* La2RhNiB2N2 [P-4m2]: hybrid DFT (HSE06) lowest optical phonon at the zone centre (negative if imaginary) 114.9 cm⁻¹
* Ba2CuSe3 [Immm]: MACE-MPA-0 (machine-learned potential) (remark: without LO-TO splitting) highest zone-center phonon 210 cm-1
* MnFe2Al3 [P4/mmm]: DFT (r2SCAN) (remark: doubtful: it relaxed to a cell whose proportions differ from the given one's by over 8%) volume 13 Å³/atom
* Sc3AsS2 [P-3m1]: r²SCAN+SOC density of states within about 0.2 eV of the Fermi level 0.451 states/eV per atom
* Y4Rh4PbSi3 [I4mm]: DFT (PBEsol) (remark: without LO-TO splitting) highest zone-center phonon 328 cm-1
* CaRhN [P4/mmm]: r²SCAN+D3(BJ)-ATM+SOC resistivity times mean free path, ρλ (in the basal plane) 52.82 10⁻¹⁶ Ω m², resistivity times mean free path, ρλ (along c) 4.202 10⁻¹⁶ Ω m²
* MoNiCu [I4mm]: DFT (PBEsol) density of states within about 0.2 eV of the Fermi level 0.669 states/eV per atom, mean Fermi velocity 4.498 10⁵ m/s, shear modulus (Hill average) 98.23 GPa, Young's modulus (Hill average) 257.1 GPa, elastic constant C11 377.0 GPa, elastic constant C12 136.2 GPa
* Li3UO4 [I4/mmm], +3% uniaxial strain along [100]: DFT (r2SCAN) largest spin moment on one atom 0.820 μB, energy relative to the unstrained cell 5.398 meV/atom, uniaxial stress, positive in tension 5.312 GPa